Relaxed structures from a DFT study of interstitial O near the interface of Al2O3 on 4H-SiC(0001)

They can include metastable forms and reference structures, such as a clean host or a free molecule. Learned potentials proposed many of the starting structures, and made any amorphous part.

A periodic cell (Al50C75H4O82Si75, net moment 2 μB), relaxed in r2SCAN:
286
Lattice="11.0974 0 0 -0.4268 11.0892 0 0.2194 0.2714 24.2736" pbc="T T T"
C 4.228 4.332 0.028
C 8.124 0.739 0.141
C 7.285 3.678 0.215
C 6.442 6.61 0.242
C 3.376 7.437 0.232
C 0.37 8.107 0.197
C 5.536 9.566 0.217
C 0.005 0.007 0.328
C 5.108 1.428 0.293
C 2.108 2.094 0.305
C 1.25 5.114 0.284
C 8.615 8.853 0.295
C 2.507 10.366 0.298
C 10.307 2.921 0.367
C 9.408 5.892 0.413
Si 4.688 6.076 0.706
Si 6.426 0.2 0.816
Si 5.542 3.192 0.773
Si 2.594 3.836 0.802
Si 6.832 8.337 0.825
Si 8.499 2.434 0.876
Si 7.668 5.379 0.908
Si 1.651 6.931 0.869
Si 3.868 9.131 0.91
Si 0.828 9.777 0.92
Si 8.937 10.616 0.877
Si 3.415 0.979 0.968
Si 0.493 1.696 1.05
Si 9.857 7.627 0.997
Si 10.668 4.689 1.069
C 6.422 0.24 2.736
C 5.551 3.205 2.713
C 2.566 3.93 2.735
C 4.685 6.148 2.67
C 6.859 8.379 2.737
C 3.434 0.974 2.829
C 8.551 2.461 2.774
C 7.689 5.41 2.793
C 1.705 6.893 2.762
C 9.833 7.637 2.849
C 3.841 9.132 2.781
C 0.858 9.846 2.799
C 8.979 10.613 2.775
C 0.437 1.717 2.884
C 10.681 4.677 2.885
Si 9.815 1.234 3.449
Si 6.828 1.971 3.38
Si 3.862 2.719 3.401
Si 5.967 4.926 3.372
Si 3.004 5.657 3.367
Si 8.111 7.141 3.423
Si 5.137 7.87 3.357
Si 2.147 8.618 3.422
Si 10.247 9.375 3.44
Si 7.268 10.103 3.394
Si 4.302 10.844 3.422
Si 1.731 0.478 3.457
Si 0.891 3.446 3.461
Si 8.949 4.18 3.451
Si 0.018 6.419 3.471
C 1.732 0.494 5.331
C 9.826 1.25 5.331
C 6.84 1.984 5.285
C 3.864 2.728 5.299
C 0.885 3.465 5.336
C 8.976 4.199 5.33
C 5.985 4.944 5.278
C 3.009 5.678 5.279
C 0.025 6.423 5.339
C 8.123 7.16 5.311
C 5.141 7.889 5.27
C 2.156 8.629 5.309
C 10.26 9.387 5.32
C 7.275 10.113 5.291
C 4.296 10.85 5.307
Si 6.425 0.258 5.928
Si 3.443 1 5.933
Si 0.45 1.736 5.948
Si 8.54 2.479 5.95
Si 5.571 3.227 5.924
Si 2.593 3.962 5.941
Si 7.691 5.439 5.937
Si 4.713 6.174 5.923
Si 1.739 6.907 5.946
Si 9.832 7.661 5.945
Si 6.842 8.392 5.931
Si 3.869 9.125 5.93
Si 0.878 9.861 5.948
Si 8.975 10.614 5.943
Si 10.692 4.696 5.957
C 6.427 0.266 7.809
C 3.448 1.013 7.811
C 0.461 1.746 7.823
C 8.547 2.492 7.832
C 5.587 3.241 7.811
C 2.598 3.97 7.825
C 10.698 4.706 7.832
C 7.71 5.454 7.818
C 4.724 6.188 7.818
C 1.745 6.914 7.828
C 9.843 7.672 7.815
C 6.849 8.405 7.819
C 3.872 9.139 7.819
C 0.89 9.866 7.821
C 8.987 10.625 7.817
Si 5.159 1.516 8.438
Si 10.266 2.977 8.447
Si 10.707 11.103 8.444
Si 8.123 0.761 8.456
Si 2.174 2.247 8.455
Si 7.284 3.751 8.483
Si 4.306 4.465 8.464
Si 1.313 5.195 8.473
Si 9.416 5.958 8.461
Si 6.434 6.681 8.473
Si 3.448 7.421 8.472
Si 0.457 8.142 8.462
Si 8.558 8.904 8.459
Si 5.574 9.637 8.476
Si 2.595 10.38 8.456
C 8.116 0.767 10.342
C 5.165 1.536 10.299
C 10.267 2.977 10.319
C 9.442 5.988 10.328
C 0.476 8.142 10.348
C 8.566 8.925 10.331
C 2.602 10.4 10.346
C 10.723 11.1 10.317
C 2.186 2.26 10.355
C 7.302 3.783 10.397
C 4.312 4.467 10.359
C 1.318 5.19 10.371
C 6.449 6.691 10.357
C 3.448 7.431 10.369
C 5.572 9.647 10.379
Si 0.466 1.745 10.906
Si 8.556 2.494 10.905
Si 0.906 9.864 10.949
Si 9 10.645 10.932
Si 6.403 0.291 10.988
Si 3.478 1.039 10.951
Si 5.6 3.242 10.986
Si 2.607 3.98 10.975
Si 10.682 4.717 10.956
Si 4.749 6.199 10.971
Si 1.747 6.904 10.99
Si 9.857 7.71 10.982
Si 6.865 8.417 11.009
Si 3.868 9.159 10.995
Si 7.775 5.535 11.066
H 0.477 1.715 12.381
O 10.578 4.687 12.539
H 4.718 6.177 12.463
O 6.214 0.391 12.613
O 3.601 1.113 12.605
O 8.489 2.436 12.555
O 5.59 3.15 12.638
O 2.708 3.995 12.643
O 1.848 6.876 12.649
O 9.778 7.919 12.629
O 6.913 8.324 12.604
O 3.743 9.283 12.644
O 0.908 9.68 12.586
O 9.134 10.763 12.556
O 8.002 5.75 12.684
Al 8.149 7.522 13.563
Al 4.306 10.932 13.565
Al 9.635 1.109 13.746
Al 6.925 2.349 13.698
Al 3.751 2.753 13.703
Al 9.389 4.165 13.719
Al 2.09 8.562 13.686
Al 10.259 9.506 13.714
Al 2.575 5.477 13.926
O 10.359 2.695 14.201
O 10.604 11.226 14.382
O 8.022 1.049 14.55
O 5.03 1.78 14.62
O 7.765 3.778 14.557
O 8.752 9.001 14.6
O 2.805 10.273 14.634
O 2.172 1.88 14.69
O 3.873 4.368 14.728
O 2.946 7.161 14.716
O 0.565 8.878 14.806
O 1.249 4.677 14.943
Al 1.202 11.198 14.899
Al 0.781 2.921 15.042
O 9.733 5.338 15.095
O 5.315 10.376 15.093
O 7.623 6.933 15.211
Al 7.82 5.223 15.637
Al 6.767 11.23 15.755
Al 0.14 5.633 15.959
Al 3.973 9.661 16.068
Al 8.185 8.475 16.211
Al 4.899 1.524 16.356
Al 4.451 4.484 16.388
O 6.231 4.529 16.517
Al 2.89 7.251 16.482
O 1.034 6.999 16.599
Al 0.468 8.742 16.649
O 0.156 2.458 16.656
O 0.766 10.886 16.654
O 6.602 1.571 16.768
O 4.589 8.045 16.833
O 2.409 8.998 16.874
O 7.414 10.092 16.921
O 3.724 11.172 17.04
O 9.763 8.61 17.065
O 4.149 2.89 17.183
O 3.255 5.61 17.227
O 8.614 4.886 17.304
Al 7.266 3.219 17.43
O 0.278 4.876 17.628
O 7.293 7.53 17.683
Al 0.46 1.113 17.785
Al 10.264 3.511 17.775
Al 2.148 10.642 17.806
O 8.826 2.494 17.962
Al 5.638 7.825 18.243
Al 8.441 6.354 18.333
O 2.131 1.24 18.417
Al 1.873 5.264 18.384
O 0.582 9.047 18.599
O 9.888 11.197 18.633
Al 3.471 2.337 18.726
Al 7.118 10.367 18.685
Al 9.899 9.068 18.856
O 6.552 3.497 19.003
O 5.553 9.55 18.959
O 10.916 2.549 19.229
O 2.435 3.723 19.186
O 9.699 7.193 19.28
Al 9.299 1.426 19.366
O 2.683 10.147 19.381
O 7.486 0.876 19.498
O 5.319 6.489 19.504
O 4.747 1.296 19.569
O 1.742 6.617 19.575
O 8.244 9.4 19.601
Al 1.849 8.515 19.748
O 7.884 5.596 19.79
Al 4.313 10.559 19.793
Al 6.233 4.953 20.045
Al 6.196 2.216 20.174
Al 1.287 2.915 20.363
O 3.479 8.32 20.537
Al 9.221 6.352 20.802
O 5.102 3.659 20.853
O 0.625 4.471 20.925
Al 4.462 7.039 21
O 1.278 1.236 21.077
O 10.225 9.624 21.09
O 9.545 1.108 21.198
Al 1.56 5.992 21.272
Al 8.473 9.268 21.394
O 1.378 8.841 21.52
Al 10.602 11.315 21.482
O 3.367 5.749 21.572
O 4.463 10.416 21.561
O 10.874 6.741 21.729
O 8.262 7.526 21.713
O 7.235 2.398 21.76
O 2.72 2.962 21.848
O 9.082 4.847 21.913
O 6.484 5.322 21.912
O 5.723 7.977 21.887
Al 2.977 9.393 22.042
O 7.222 10.415 21.981
Al 3.99 4.16 22.156
Al 8.204 1.001 22.37
Al 10.761 4.697 22.374
Al 7.589 4.027 22.503
Al -0.092 8.464 22.468
Al 5.717 9.661 22.519
Al 6.887 6.887 22.584
Al 2.099 1.523 22.719
O 3.5 8.092 23.14
O 2.551 10.896 23.11
O 0.45 0.494 23.196
O 10.644 3.168 23.25
O 1.202 5.338 23.166
O 9.319 9.205 23.181
H 5.246 1.662 23.469
H 9.63 6.269 23.602

A periodic cell (Al50C75H4O82Si75, charge -2), relaxed in r2SCAN:
286
Lattice="11.0974 0 0 -0.4268 11.0892 0 0.2194 0.2714 24.2736" pbc="T T T"
C 8.168 0.795 0.105
C 7.285 3.736 0.245
C 4.258 4.446 0.156
C 6.484 6.662 0.219
C 0.423 8.234 0.202
C 5.579 9.626 0.193
C 0.058 0.081 0.262
C 5.162 1.512 0.299
C 2.236 2.309 0.291
C 10.275 3.104 0.311
C 1.257 5.218 0.322
C 3.423 7.516 0.258
C 8.658 8.924 0.251
C 2.557 10.461 0.298
C 9.44 5.992 0.43
Si 4.731 6.185 0.735
Si 6.475 0.269 0.78
Si 0.429 1.859 0.846
Si 8.584 2.523 0.806
Si 5.576 3.268 0.821
Si 1.68 7.012 0.809
Si 6.881 8.401 0.789
Si 8.993 10.69 0.824
Si 2.615 4.045 0.938
Si 7.717 5.447 0.894
Si 3.903 9.209 0.891
Si 0.861 9.895 0.911
Si 3.484 1.057 0.955
Si 10.673 4.745 1.04
Si 9.902 7.708 0.961
C 6.456 0.299 2.719
C 8.576 2.515 2.747
C 5.581 3.266 2.746
C 4.725 6.225 2.695
C 1.738 6.962 2.746
C 6.895 8.438 2.718
C 9.015 10.669 2.743
C 3.463 1.053 2.818
C 0.49 1.796 2.759
C 2.598 4.015 2.809
C 7.719 5.47 2.791
C 9.868 7.71 2.834
C 3.877 9.201 2.775
C 0.896 9.921 2.8
C 10.707 4.752 2.885
Si 5.173 7.945 3.346
Si 1.75 0.556 3.408
Si 9.859 1.303 3.379
Si 6.871 2.028 3.362
Si 3.894 2.785 3.414
Si 0.897 3.513 3.436
Si 8.985 4.234 3.425
Si 6.003 4.993 3.374
Si 3.032 5.752 3.381
Si 0.049 6.481 3.445
Si 8.15 7.202 3.398
Si 2.174 8.684 3.397
Si 10.283 9.44 3.413
Si 7.306 10.166 3.362
Si 4.332 10.91 3.399
C 1.75 0.556 5.305
C 9.862 1.302 5.291
C 6.866 2.031 5.28
C 3.888 2.779 5.31
C 0.902 3.509 5.325
C 8.996 4.247 5.32
C 6.009 4.996 5.285
C 3.032 5.739 5.293
C 0.049 6.476 5.332
C 8.149 7.21 5.301
C 5.168 7.947 5.268
C 2.18 8.682 5.301
C 10.285 9.438 5.306
C 7.301 10.165 5.274
C 4.317 10.906 5.296
Si 6.449 0.305 5.908
Si 3.46 1.05 5.917
Si 0.472 1.784 5.928
Si 8.569 2.523 5.92
Si 5.599 3.272 5.914
Si 2.61 4.013 5.928
Si 10.712 4.744 5.936
Si 7.717 5.486 5.921
Si 4.739 6.228 5.915
Si 1.756 6.962 5.937
Si 9.857 7.71 5.925
Si 6.869 8.442 5.911
Si 3.891 9.177 5.913
Si 0.899 9.917 5.921
Si 9.003 10.665 5.912
C 6.441 0.302 7.798
C 3.459 1.05 7.805
C 0.475 1.782 7.817
C 8.565 2.525 7.817
C 5.603 3.276 7.809
C 2.61 4.01 7.823
C 10.713 4.742 7.826
C 7.727 5.49 7.812
C 4.741 6.228 7.814
C 1.756 6.954 7.828
C 9.859 7.71 7.807
C 6.865 8.443 7.807
C 3.887 9.179 7.814
C 0.903 9.909 7.811
C 9.001 10.665 7.802
Si 8.136 0.794 8.436
Si 5.171 1.547 8.424
Si 2.186 2.283 8.444
Si 10.278 3.008 8.435
Si 4.321 4.501 8.447
Si 9.433 5.991 8.447
Si 8.572 8.937 8.438
Si 2.606 10.416 8.443
Si 10.718 11.138 8.432
Si 7.302 3.781 8.465
Si 1.324 5.23 8.465
Si 6.451 6.716 8.457
Si 3.461 7.456 8.456
Si 0.47 8.182 8.45
Si 5.592 9.671 8.459
C 8.117 0.786 10.331
C 5.169 1.558 10.295
C 10.266 2.993 10.317
C 9.448 6.006 10.322
C 6.457 6.713 10.345
C 0.478 8.17 10.346
C 8.569 8.942 10.317
C 2.606 10.425 10.344
C 10.723 11.123 10.318
C 2.192 2.287 10.355
C 7.309 3.799 10.394
C 4.32 4.494 10.351
C 1.321 5.213 10.378
C 3.452 7.452 10.356
C 5.585 9.668 10.371
Si 3.48 1.062 10.947
Si 0.469 1.768 10.902
Si 8.553 2.504 10.902
Si 8.994 10.659 10.913
Si 6.404 0.311 10.979
Si 5.603 3.265 10.959
Si 2.617 4.007 10.964
Si 10.678 4.731 10.954
Si 7.776 5.551 11.046
Si 4.756 6.228 10.955
Si 1.748 6.932 10.979
Si 9.854 7.729 10.966
Si 6.871 8.432 11.004
Si 3.877 9.177 10.963
Si 0.906 9.89 10.951
H 0.49 1.728 12.378
H 4.727 6.202 12.447
O 10.55 4.657 12.537
O 9.069 10.73 12.547
O 6.199 0.41 12.615
O 3.607 1.133 12.613
O 8.446 2.411 12.56
O 5.566 3.158 12.633
O 2.759 4.011 12.646
O 1.836 6.896 12.641
O 9.752 7.901 12.618
O 6.917 8.306 12.602
O 3.773 9.272 12.609
O 0.903 9.707 12.593
O 7.979 5.73 12.672
Al 4.276 10.857 13.526
Al 3.918 2.817 13.613
Al 8.104 7.433 13.577
Al 6.895 2.298 13.72
Al 9.354 4.099 13.701
Al 2.042 8.503 13.685
Al 10.172 9.431 13.708
Al 9.561 1.044 13.761
Al 2.566 5.408 13.968
O 10.32 2.619 14.172
O 10.489 11.13 14.403
O 7.956 0.999 14.602
O 5.03 1.793 14.641
O 7.717 3.744 14.557
O 8.718 8.88 14.637
O 2.75 10.156 14.583
O 2.916 7.07 14.742
O 2.053 1.71 14.796
O 3.892 4.324 14.783
O 0.504 8.803 14.768
Al 1.117 11.052 14.832
O 1.241 4.572 14.948
O 5.256 10.28 15.049
Al 0.719 2.821 15.065
O 9.736 5.233 15.075
O 7.59 6.814 15.244
Al 7.854 5.111 15.725
Al 6.667 11.141 15.775
Al 0.127 5.524 15.981
Al 3.92 9.548 16.032
Al 4.703 1.46 16.347
Al 8.157 8.348 16.255
Al 4.395 4.402 16.485
Al 2.835 7.15 16.52
O 0.975 6.926 16.577
Al 0.411 8.657 16.622
O 0.631 10.688 16.594
O 11.05 2.415 16.666
O 6.209 4.371 16.668
O 6.394 1.393 16.828
O 2.355 8.894 16.808
O 4.552 7.944 16.872
O 7.389 9.991 16.899
O 3.61 11.064 16.945
O 9.734 8.461 17.136
O 4.041 2.821 17.286
O 8.779 4.969 17.314
O 3.193 5.52 17.315
Al 0.4 0.99 17.57
Al 6.919 2.943 17.61
O 0.306 4.765 17.626
Al 10.035 3.583 17.745
O 7.286 7.387 17.759
Al 2.07 10.514 17.75
O 8.595 2.493 17.859
O 2.035 1.15 18.184
Al 5.617 7.737 18.292
Al 8.526 6.293 18.444
Al 1.797 5.21 18.528
O 0.594 9.015 18.604
Al 7.137 10.247 18.686
O 10.41 0.293 18.8
Al 3.254 2.219 18.827
O 5.561 9.459 18.945
Al 9.955 8.737 18.98
O 6.314 3.438 19.232
O 10.474 2.804 19.323
O 2.751 10.041 19.258
O 7.449 0.759 19.42
Al 9.095 1.54 19.355
O 2.223 3.6 19.377
O 9.855 6.996 19.355
O 8.27 9.237 19.535
O 4.629 1.232 19.576
O 5.347 6.421 19.59
O 1.778 6.617 19.645
O 8.098 5.366 19.845
Al 1.889 8.497 19.8
Al 4.333 10.491 19.761
Al 6.411 5.027 20.062
Al 0.755 3.083 20.374
Al 5.884 2.214 20.48
O 3.507 8.284 20.586
Al 10.584 11.225 20.595
O 1.454 0.981 20.689
O 0.288 4.786 20.837
O 10.21 9.514 20.885
Al 9.617 6.106 20.963
O 9.552 1.034 21.091
Al 4.411 6.97 21.134
O 4.766 3.274 21.31
Al 1.423 6.03 21.444
Al 8.511 9.102 21.383
O 1.426 9.121 21.469
O 4.535 10.402 21.523
O 8.368 7.319 21.648
O 3.309 5.649 21.685
O 7.256 2.31 21.765
O 11.028 7.039 21.81
O 6.508 5.188 21.873
O 5.799 7.895 21.869
O 7.276 10.31 21.926
O 0.588 2.68 22.079
O 9.235 4.633 22.134
Al 3.024 9.463 22.079
Al 8.296 0.895 22.333
Al 1.744 1.278 22.433
Al 3.917 4.132 22.538
Al -0.004 8.72 22.49
Al 5.761 9.597 22.503
Al 7.641 3.931 22.556
Al 6.972 6.792 22.554
Al 10.861 4.059 22.715
O 2.855 2.646 23.102
O 3.576 8.122 23.107
O 9.324 9.168 23.107
O 2.593 10.955 23.094
O 0.002 11.306 23.071
O 1.185 5.2 23.165
H 5.288 1.767 23.48
H 9.74 6.295 23.618

A periodic cell (Al50C75H4O82Si75, charge -2), relaxed in r2SCAN:
286
Lattice="11.0974 0 0 -0.4268 11.0892 0 0.2194 0.2714 24.2736" pbc="T T T"
C 8.16 0.796 0.103
C 0.051 0.08 0.236
C 7.284 3.743 0.229
C 4.262 4.456 0.167
C 6.475 6.664 0.222
C 0.417 8.222 0.201
C 5.57 9.627 0.199
C 5.16 1.515 0.304
C 2.245 2.316 0.31
C 10.269 3.107 0.283
C 1.259 5.214 0.313
C 3.418 7.525 0.274
C 8.655 8.924 0.256
C 2.557 10.466 0.309
C 9.433 5.992 0.424
Si 4.727 6.193 0.746
Si 6.468 0.269 0.785
Si 0.425 1.873 0.825
Si 8.58 2.528 0.794
Si 5.578 3.273 0.82
Si 1.68 7.005 0.813
Si 6.873 8.402 0.79
Si 8.979 10.689 0.816
Si 2.619 4.054 0.947
Si 7.712 5.449 0.892
Si 3.901 9.211 0.903
Si 0.86 9.886 0.899
Si 3.49 1.06 0.973
Si 10.67 4.743 1.024
Si 9.894 7.704 0.967
C 6.454 0.3 2.721
C 0.487 1.795 2.741
C 8.573 2.517 2.737
C 5.581 3.268 2.745
C 4.722 6.229 2.701
C 1.734 6.96 2.746
C 6.892 8.439 2.718
C 9.015 10.673 2.732
C 3.463 1.054 2.827
C 2.598 4.019 2.814
C 7.716 5.471 2.788
C 9.864 7.708 2.834
C 3.874 9.205 2.783
C 0.889 9.922 2.786
C 10.704 4.75 2.872
Si 1.746 0.557 3.404
Si 9.856 1.306 3.372
Si 6.87 2.03 3.361
Si 3.894 2.788 3.418
Si 0.894 3.513 3.429
Si 8.983 4.235 3.419
Si 6 4.994 3.376
Si 3.03 5.754 3.388
Si 0.045 6.478 3.443
Si 8.145 7.202 3.399
Si 5.17 7.947 3.352
Si 2.17 8.684 3.396
Si 10.278 9.44 3.409
Si 7.303 10.167 3.36
Si 4.331 10.911 3.408
C 1.745 0.555 5.299
C 9.86 1.302 5.284
C 6.864 2.031 5.278
C 3.885 2.779 5.311
C 0.898 3.507 5.318
C 8.993 4.246 5.314
C 6.005 4.995 5.285
C 3.029 5.739 5.295
C 0.045 6.474 5.328
C 8.145 7.208 5.298
C 5.164 7.947 5.269
C 2.174 8.683 5.297
C 10.281 9.438 5.301
C 7.299 10.164 5.271
C 4.314 10.906 5.3
Si 6.447 0.305 5.909
Si 3.456 1.049 5.918
Si 0.468 1.784 5.926
Si 8.566 2.523 5.919
Si 5.596 3.271 5.917
Si 2.606 4.012 5.928
Si 10.708 4.742 5.934
Si 7.714 5.484 5.92
Si 4.736 6.227 5.918
Si 1.751 6.961 5.936
Si 9.853 7.709 5.922
Si 6.866 8.442 5.911
Si 3.886 9.177 5.914
Si 0.895 9.916 5.92
Si 9 10.666 5.91
C 6.437 0.3 7.798
C 3.454 1.048 7.805
C 0.471 1.78 7.814
C 8.56 2.523 7.814
C 5.598 3.273 7.809
C 2.606 4.007 7.821
C 10.709 4.739 7.822
C 7.723 5.488 7.808
C 4.737 6.225 7.814
C 1.751 6.951 7.825
C 9.854 7.709 7.802
C 6.862 8.441 7.803
C 3.881 9.176 7.812
C 0.898 9.907 7.807
C 8.997 10.664 7.798
Si 8.132 0.793 8.438
Si 5.167 1.544 8.426
Si 2.182 2.28 8.446
Si 10.273 3.006 8.435
Si 9.429 5.988 8.444
Si 0.465 8.179 8.447
Si 8.568 8.936 8.436
Si 2.601 10.413 8.444
Si 10.714 11.136 8.431
Si 7.297 3.779 8.466
Si 4.316 4.497 8.45
Si 1.32 5.227 8.464
Si 6.448 6.713 8.456
Si 3.456 7.452 8.455
Si 5.588 9.667 8.457
C 8.111 0.785 10.331
C 5.164 1.553 10.297
C 10.26 2.99 10.315
C 9.444 6.003 10.316
C 6.453 6.709 10.342
C 0.473 8.164 10.339
C 8.565 8.941 10.314
C 2.6 10.419 10.343
C 10.719 11.119 10.315
C 2.188 2.282 10.356
C 7.301 3.796 10.391
C 4.314 4.489 10.352
C 1.317 5.208 10.374
C 3.447 7.446 10.353
C 5.579 9.661 10.364
Si 0.464 1.765 10.902
Si 8.544 2.504 10.905
Si 10.674 4.729 10.949
Si 0.9 9.882 10.948
Si 8.988 10.658 10.914
Si 6.397 0.303 10.98
Si 3.476 1.056 10.951
Si 5.596 3.26 10.968
Si 2.611 4.003 10.97
Si 7.771 5.547 11.043
Si 4.752 6.224 10.955
Si 1.743 6.926 10.978
Si 9.849 7.725 10.961
Si 6.866 8.429 11
Si 3.871 9.169 10.962
H 0.487 1.725 12.376
H 4.725 6.202 12.446
O 10.551 4.662 12.53
O 9.064 10.737 12.545
O 6.186 0.376 12.61
O 3.605 1.118 12.617
O 8.432 2.425 12.562
O 5.555 3.154 12.637
O 1.83 6.888 12.637
O 9.747 7.9 12.611
O 6.912 8.302 12.597
O 3.77 9.259 12.606
O 0.89 9.684 12.586
O 2.745 4.006 12.651
O 7.979 5.727 12.667
Al 4.269 10.831 13.514
Al 3.875 2.795 13.644
Al 8.109 7.441 13.57
Al 6.883 2.33 13.744
Al 9.352 4.106 13.694
Al 2.012 8.488 13.695
Al 10.188 9.434 13.703
Al 9.564 1.047 13.761
Al 2.557 5.406 13.975
O 10.323 2.624 14.153
O 10.523 11.144 14.372
O 7.953 1.01 14.599
O 7.724 3.759 14.572
O 8.714 8.907 14.62
O 2.731 10.161 14.577
O 5.051 1.82 14.653
O 2.896 7.066 14.746
O 2.089 1.766 14.762
O 3.888 4.33 14.786
O 0.48 8.755 14.761
Al 1.14 11.109 14.848
O 1.236 4.579 14.96
Al 0.714 2.833 15.062
O 9.745 5.238 15.062
O 5.23 10.306 15.063
O 7.61 6.825 15.236
Al 7.891 5.129 15.739
Al 6.665 11.148 15.767
Al 0.118 5.518 16.005
Al 3.89 9.566 16.046
Al 8.159 8.374 16.239
Al 4.719 1.446 16.348
Al 4.408 4.4 16.483
Al 2.826 7.147 16.526
O 11.042 2.398 16.641
O 0.963 6.919 16.605
Al 0.399 8.654 16.609
O 0.635 10.707 16.571
O 6.226 4.374 16.69
O 6.409 1.394 16.848
O 2.342 8.889 16.803
O 4.545 7.957 16.858
O 7.367 9.992 16.889
O 3.566 11.08 16.96
O 9.726 8.481 17.133
O 4.04 2.81 17.264
O 8.847 5.025 17.319
O 3.204 5.516 17.32
Al 0.322 0.968 17.608
Al 6.925 2.95 17.639
O 0.33 4.738 17.65
O 7.302 7.416 17.731
Al 10.071 3.554 17.768
Al 2.01 10.489 17.791
O 8.598 2.544 17.95
O 1.974 1.124 18.236
Al 5.637 7.768 18.252
Al 8.626 6.412 18.403
Al 1.823 5.177 18.539
O 0.615 9.085 18.588
O 9.769 11.202 18.575
Al 7.135 10.272 18.678
Al 3.253 2.184 18.781
O 5.554 9.477 18.926
Al 9.938 8.985 18.97
Al 9.155 1.416 19.339
O 10.617 2.605 19.253
O 6.315 3.482 19.255
O 2.771 10.023 19.271
O 2.279 3.569 19.378
O 9.871 7.164 19.387
O 7.435 0.771 19.457
O 4.642 1.245 19.549
O 5.373 6.451 19.554
O 1.773 6.601 19.64
O 8.21 9.246 19.576
Al 4.344 10.519 19.743
O 8.163 5.457 19.804
Al 1.864 8.497 19.803
Al 6.485 5.092 20.003
Al 0.834 2.967 20.372
Al 5.897 2.226 20.474
O 3.457 8.252 20.624
O 1.498 0.954 20.761
O 0.36 4.686 20.82
Al 9.572 6.178 20.933
O 10.189 9.557 20.933
O 9.552 1.021 21.134
Al 4.423 6.954 21.08
Al 10.654 11.24 21.244
O 4.767 3.19 21.381
Al 1.447 5.975 21.409
Al 8.485 9.116 21.381
O 1.391 9.127 21.491
O 4.52 10.39 21.509
O 3.345 5.633 21.664
O 8.357 7.342 21.694
O 7.264 2.327 21.767
O 6.524 5.195 21.824
O -0.063 6.974 21.796
O 5.778 7.885 21.864
O 7.25 10.309 21.957
O 0.621 2.638 22.112
O 9.25 4.65 22.091
Al 3.013 9.451 22.065
Al 8.238 0.902 22.335
Al 1.897 1.324 22.474
Al 7.659 3.945 22.533
Al 3.962 4.148 22.546
Al -0.013 8.616 22.497
Al 5.73 9.585 22.508
Al 6.949 6.791 22.559
Al 10.882 4.059 22.66
O 0.043 11.327 23.026
O 2.902 2.687 23.137
O 3.577 8.157 23.136
O 9.337 9.188 23.117
O 2.613 10.973 23.102
O 1.211 5.186 23.154
H 5.282 1.775 23.485
H 9.724 6.284 23.611
